AuSnSb (space group P3m1) by HSE12s → bulk modulus 54 GPa